Simulation summary

| formula | symmetry | system | functional | remark | result |
|---|---|---|---|---|---|
| YMnPb | P6₃/mmc, #194 | - | vdW-DF | doubtful: it includes the strain energy of another functional's geometry | enthalpy of formation -0.09 eV per atom |
| Ta2Ti2GeSi | P4mm | +2.25% shear strain between [110] and [001] | HISS+SOC | - | calculated bandgap 0.00 eV |
| Tl₂S | P-3m1, #164 | - | hybrid DFT (HSE06) | - | lowest q = 0 optical phonon frequency ν_opt (minus sign if imaginary) 42.30 cm⁻¹ |
| Nb₄CN | I-4m2, #119 | - | DFT-PBEsol | - | ab-plane ρ × λ 9.895 10⁻¹⁶ Ω m²; ρλ along the c-axis 22.93 10⁻¹⁶ Ω m²; Poisson's ratio from the Hill-averaged bulk and shear moduli 0.327; vL (polycrystal) 6.372 km/s; isotropic aggregate VS 3.231 km/s; Debye temperature from elastic wave velocities 450.2 K |
| Ta₄C₂PS | P-6m2, #187 | - | DFT (r2SCAN) | - | crystal density 12.41 g/cc; average nearest-neighbor distance ⟨dNN⟩ 2.298 Å; unit cell dimension a 3.305 Å; length of lattice vector c 11.47 Å; mean bond length between the Ta site and its 3 nearest neighbours 2.206 Å |
| ErPdBi | F-43m, #216 | - | DFT-PBEsol | - | cell volume per atom 24.4 Å^3/atom |
| Sr3Ca3GeO8 | C2/m | +1.5% biaxial strain in the (001) plane | DFT-PBEsol | - | ΔE vs. the undeformed cell 4.623 meV atom⁻¹; average of the two in-plane principal stresses (tension taken as positive) 3.147 GPa |
| SbNO | P3₂, #145 | - | MS1 | - | enthalpy of formation -0.04 eV per atom |
| K₃AuI₂ | I4/mmm, #139 | - | DFT (LDA) | - | me* 0.60 m0 |
| RaMgAsH | P3m1 | - | PET-MAD-S 1.6 (machine-learned potential) | - | C44 22.22 GPa; Poisson's ratio from the Hill-averaged bulk and shear moduli 0.287; vL (polycrystal) 3.470 km/s; isotropic aggregate VS 1.896 km/s; Debye temperature from elastic wave velocities 216.6 K |
| Sr₂TeBr₂ | P-3m1, #164 | - | r2SCAN+D3(BJ) | - | cell volume per atom 35.1 Å^3/atom |
| Ti3Fe | Immm | - | vdW-DF2 | - | DOS within ~0.2 eV of EF 1.177 states/eV per atom; mean carrier speed at the Fermi energy 2.260 10⁵ m/s |
| Ba₂V₃O₉ | P2₁, #4 | (001) in-plane biaxial strain of +1% | r2SCAN+rVV10 | - | magnetization M 0.07 Bohr magnetons per atom |
| Mg₂LiTlSe₄ | Cm, #8 | - | MACE-MPA-0 (machine-learned potential) | without LO-TO splitting | highest Γ-point phonon frequency 355 cm⁻¹ |
| Sr₂CaTe₃ | P-3m1, #164 | - | WC | - | enthalpy of formation -1.80 eV per atom |
| Cs₄BaSr₃Bi₄ | I-42m, #121 | (001) in-plane biaxial strain of -0.8% | PET-OMat-S (machine-learned potential) | - | ΔE vs. the undeformed cell 0.426 meV atom⁻¹; average of the two in-plane principal stresses (tension taken as positive) -0.164 GPa |
| LaCu2GaGe | I4mm | - | hybrid DFT (HSE06) | without LO-TO splitting | highest Γ-point phonon frequency 213 cm⁻¹ |
| KLuIn₂Br₆ | R3, #146 | - | hybrid DFT (HSE06) | - | calculated bandgap 4.27 eV |
| TiCu3 | Pmmn | -1% uniaxial strain along [010] | r2SCAN+D3(BJ)-ATM | - | cell volume per atom 12.4 Å^3/atom |
| NiCu₂Si | I-4m2, #119 | - | hybrid DFT (HSE06) | - | DOS within ~0.2 eV of EF 0.287 states/eV per atom; mean carrier speed at the Fermi energy 10.04 10⁵ m/s |
| BeInAlSeS₃ | P1, #1 | - | mBEEF | - | me* 0.29 m0 |
| LiSnBr3 | P21/m | +3.38% shear strain between [100] and [010] | HSE12s | - | calculated lowest direct band-gap energy E_dir 3.512 eV |
| RuPd2NiGe2 | P-4m2 | +0.5% uniaxial strain along [001] | hybrid DFT (HSE06) | - | lowest q = 0 optical phonon frequency ν_opt (minus sign if imaginary) 81.37 cm⁻¹ |
| CsSiSe3 | P-1 | - | rev-vdW-DF2 | - | calculated bandgap 1.50 eV |